Calculations on CH3C(CH2)NC(CH2)N/NiSi(111) with mixed Ni/Si termination with rev-vdW-DF2 yield a shortest C–Si bond length between adsorbate and surface of 1.93 angstrom, a shortest N–Si bond length between adsorbate and surface of 1.76 angstrom, a shortest N–Ni bond length between adsorbate and surface of 1.94 angstrom, a maximum C-C bond length within the adsorbate of 1.54 angstrom and a maximum C-N bond length within the adsorbate of 1.50 angstrom.
Calculations on atomic C adsorbed on Si-terminated C54-TiSi2(111) with rev-vdW-DF2 (remark: the surface itself rearranges) yield a shortest C–Si bond length between adsorbate and surface of 1.88 angstrom and a shortest C–Ti bond length between adsorbate and surface of 2.24 angstrom.
Calculations on CH2C(CH2)NCH* on Si-terminated CoSi2(111) with rev-vdW-DF2 yield a shortest C–Si bond length between adsorbate and surface of 1.86 angstrom, a shortest C–Co bond length between adsorbate and surface of 2.03 angstrom, a shortest N–Si bond length between adsorbate and surface of 1.93 angstrom, a shortest N–Co bond length between adsorbate and surface of 2.08 angstrom, a maximum C-N bond length within the adsorbate of 1.46 angstrom and a maximum C-C bond length within the adsorbate of 1.49 angstrom.
With rev-vdW-DF2, we obtain for CH2C(CH)CH2 adsorbed on Si-terminated tetragonal MoSi2(112) a shortest C–Si bond length between adsorbate and surface of 1.85 angstrom, a shortest C–Mo bond length between adsorbate and surface of 2.48 angstrom, a maximum C-H bond length within the adsorbate of 1.10 angstrom and a maximum C-C bond length within the adsorbate of 1.48 angstrom.